compound, space group, case, functional, magnetic moment [μB/atom]
InAuGd, #189, -, PBE, 2.38
Co₈WNb₂Ta, #160, moments aligned ferromagnetically, LAK, 1.32
KCrAs2O7, C2, -1.5% biaxial strain in the (001) plane, PBEsol, 0.27
NiRb₃F₆, #2, -, PBE+U, 0.30
AuMnS2, R-3m, -, r²SCAN, 0.00
TiNbO4, I-4m2, -, r²SCAN, 0.13
SnMnS₂, #12, -, PBE, 0.00
CoSbO3, P4mm, -, LDA, 0.00
VTiHf₂N₄, #65, "under biaxial strain of +2% in the (001) plane, other dimensions fixed", PBEsol, 0.12
YCrO3, Pm-3m, on the lattice of YTiO3, PBEsol, 0.60
SnFe₆LiGe₃, #160, -2.4% (0001) biaxial strain, PBE, 0.98
Cr₂PAs, #187, -, RPBE, 1.18
HfV2O6, C222, -, rev-vdW-DF2, 0.22
Fe₄HgCaO₈, #160, -, PBE+U, 0.71
NiCoSi, #38, -, LDA, 0.07
MnTiS₄, #14, -, PBEsol, 0.36